Cd3HgS3Se (Pm, #6) (-1.5% [001] uniaxial strain) was studied in GGA-PBEsol, where its computed VBM–CBM gap equals 0.39 eV.
Ta3NbO8 (P2/m, #10) was studied in r²SCAN, where its computed VBM–CBM gap equals 0.00 eV.